| formula | space group | system | method | shortest Cl-Cu distance [Å] | displacement of Cl off the lattice site [Å] |
|---|---|---|---|---|---|
| Cu | Fm-3m | Zn-Cl pair (Zn on Cu's site and Cl on Cu's site), 108-site supercell, 4.39 Å apart, on lattice sites 4.37 Å apart, sharing 2 host neighbours | DFT (r2SCAN) | 2.61 | 0.00 |